{"compound": "rhombohedral Li2MgMn3O8", "space_group": "R-3m", "system": "neutral interstitial F atom, 28-atom supercell", "method": "optB88-vdW", "net spin magnetic moment per cell [Bohr magnetons]": 17, "maximum site-projected spin moment [Bohr magnetons]": 2.647}
{"compound": "MgH4ZnO4", "system": "neutral H vacancy (site 1 of 2) in a sheet, 20-atom cell", "method": "PBE", "remark": "doubtful", "workfunction [eV]": 4.55}
{"compound": "Mo3Ir", "space_group": "Pm-3n", "system": "Pt substituting for Ir, 25% Pt", "method": "r2SCAN", "unit-cell parameter a [Å]": 4.978, "average distance from the impurity site to the 12 nearest atoms [Å]": 2.792, "lattice volume change on a per-atom basis [%]": 0.240}
{"compound": "WMoS2Te2", "space_group": "P3m1", "system": "Cl substituting for S (next to 3 Mo), 1 in 8", "method": "HSEsol", "calculated largest gap near EF [eV]": 0.271, "calculated E_LUMO − E_HOMO [eV]": 0.000, "net spin magnetic moment per cell [Bohr magnetons]": 1, "maximum site-projected spin moment [Bohr magnetons]": 0.340}
{"compound": "Mo5B2Si", "space_group": "I4/mcm", "system": "Cr substituting for Mo (4-fold site), 5% Cr", "method": "PBEsol", "unit-cell parameter a [Å]": 5.968, "lattice parameter c [Å]": 11.01, "average distance from the impurity site to the 4 nearest atoms [Å]": 2.326, "lattice volume change on a per-atom basis [%]": -1.075}
{"compound": "monoclinic InSn", "space_group": "C2/m", "method": "PET-OMat-S (machine-learned potential)", "mean atomic volume [Å³ per atom]": 27.8}
{"compound": "TiVNb2O8", "space_group": "Immm", "method": "PBEsol", "net spin moment [μB/atom]": 0.20}
{"compound": "Bi4Sb4Se7STe4", "system": "isolated sheet", "method": "HSE06@PBE", "IP [eV]": 5.84}
{"compound": "ZnCdTe2", "space_group": "I-42d", "system": "neutral Zn vacancy, 32-atom cell", "method": "HSE06", "calculated largest gap near EF [eV]": 1.468, "calculated E_LUMO − E_HOMO [eV]": 0.000, "net spin magnetic moment per cell [Bohr magnetons]": 2, "maximum site-projected spin moment [Bohr magnetons]": 0.213}
{"compound": "TaNbS4", "space_group": "P2/m", "method": "optB88-vdW", "density of states within about 0.2 eV of the Fermi energy [states/eV per atom]": 0.529}
{"compound": "triclinic In2Ga3AlP6", "space_group": "P1", "system": "neutral Ga-site vacancy (site 3 of 3), 24-atom supercell", "method": "PBE+D3", "remark": "doubtful", "net spin magnetic moment per cell [Bohr magnetons]": 0.217, "maximum site-projected spin moment [Bohr magnetons]": 0.117}
{"compound": "tetragonal ReTcO6", "space_group": "P4/mmm", "system": "neutral O-site vacancy (next to 2 Re), 32-atom supercell", "method": "PBEsol", "density of states within about 0.4 eV of the Fermi energy [states/eV per atom]": 0.311}